Calculated properties

[HSE06 ΔSCF on r2SCAN geometries] non-crystalline In–Ga–Zn oxide with [In]:[Ga]:[Zn] = 1:3:2, Ga atom (neighbours O at 1.80, 1.82 and 1.85 Å; H at 1.67 Å; nearest metal Ga at 2.83 Å; 1.67 Å from the defect) at an O vacancy holding one H (charge +1; as H on metal; the missing O was bonded to 2 Ga and 1 Zn; nearest metals Ga at 2.0 Å, Ga at 2.0 Å, Zn at 2.9 Å, Ga at 3.2 Å and Ga at 3.3 Å) (remark: not checked against measurements; a learned potential made the glass; without the cell's charged background, about 0.2 eV higher per unit of positive charge): Ga 2p binding energy relative to the average for gallium in the defect-free film = 0.69 eV
[r2SCAN ΔSCF] amorphous Ga2O3, Ga atom (neighbours O at 1.86, 1.88, 1.89, 1.93 and 2.06 Å; nearest metal Ga at 2.88 Å), defect-free, quenched sample 2 (remark: not checked against measurements; a learned potential made the glass): Ga 2p binding energy relative to the average for gallium in the defect-free film = -0.20 eV
[HSE06 ΔSCF] amorphous Al2O3 on amorphous InGaZnO4, Ga atom (bonded to 4 O at 1.88 to 2.13 Å and 1 N at 1.95 Å; bonded to the added N; 1.1 Å into the amorphous InGaZnO4 from the interface) at an O vacancy with added N (charge 0; spin moment 1 μB; 0.6 Å into the amorphous InGaZnO4 from the interface) in a stack (remark: atoms' shifts narrowly missed their lab check; one small model of the interface; the mean of any spin-split line): Ga 2p binding energy shift with respect to the same atom without the defect = -0.27 eV
[LAK ΔSCF on r2SCAN geometries] non-crystalline In–Ga–Zn oxide with [In]:[Ga]:[Zn] = 5:1:6, Ga atom (with a share of the trapped electrons; neighbours O at 1.85, 1.87 and 1.93 Å; nearest metal In at 2.70 Å; 1.64 Å from the defect) at an O vacancy (charge 0; the missing O was bonded to 2 In, 1 Ga and 1 Zn; nearest metals Ga at 1.6 Å, In at 1.8 Å, Zn at 2.3 Å, In at 2.7 Å and In at 3.5 Å) (remark: not checked against measurements; a learned potential made the glass): Ga 2p binding energy relative to the average for gallium in the defect-free film = -0.55 eV
[HSE06 ΔSCF on r2SCAN geometries] amorphous InGaZnO₄ with a low mass density of 5.53 g cm⁻³, Ga atom (neighbours O at 1.84, 1.86, 1.87 and 1.89 Å; nearest metal Zn at 3.05 Å), quenched, defect-free, sample ID 6 (remark: not checked against measurements; a learned potential made the glass): Ga 2p binding energy relative to the average for gallium in the defect-free film = 0.21 eV
[r2SCAN ΔSCF on HSE06 geometries] SiO2 on the polar faces of GaN, Ga atom (bonded to 4 N at 1.94 to 1.97 Å; 4.9 Å from the defect's centre; 5.9 Å into the GaN from the interface at the Ga face (0001) of GaN) at interstitial H (charge -1; 5.2 Å into the GaN from the interface at the Ga face (0001) of GaN) in a stack (remark: atoms' shifts narrowly missed their lab check; one small model of the interface): E_B(Ga 2p) − ⟨E_B⟩(Ga 2p inside defect-free GaN) = -0.31 eV
[HSE06 ΔSCF] amorphous In₃GaZn₂O₈ with an amorphous Al₂O₃ overlayer, Ga atom (bonded to 4 O at 1.79 to 1.89 Å; 2.5 Å from the defect's centre; 0.7 Å into the amorphous In3GaZn2O8 from the interface) at an O vacancy with added H (charge +3; 2.2 Å into the amorphous In3GaZn2O8 from the interface) in a stack (remark: atoms' shifts narrowly missed their lab check; one small model of the interface; includes a wider rearrangement of the stack; atoms move off their sites; the passivant doesn't stay bonded at the defect): Ga 2p binding energy shift with respect to the same atom without the defect = 0.80 eV
[HSE06 ΔSCF on r2SCAN geometries] non-crystalline In–Ga–Zn oxide with [In]:[Ga]:[Zn] = 1:3:6, metal with a share of the trapped electrons at an O vacancy holding one H (charge -1; with two electrons trapped on metals) (remark: not checked against measurements; a learned potential made the glass; without the cell's charged background, about 0.2 eV higher per unit of positive charge; some sites may ionize in a larger cell; some sites aren't minima in HSE06; some sites include a lasting rearrangement of the glass; most sites are probably less stable than at charge +1): site-averaged Ga 2p CLS (7 Ga sites, site BE minus mean Ga BE in the defect-free film) = -0.53 eV, min. ΔBE(Ga 2p) (7 Ga sites, vs. mean Ga BE of the defect-free film) = -0.86 eV, highest gallium 2p binding-energy shift among the 7 sites occupied by gallium, with that element's mean in the defect-free film taken as zero = -0.19 eV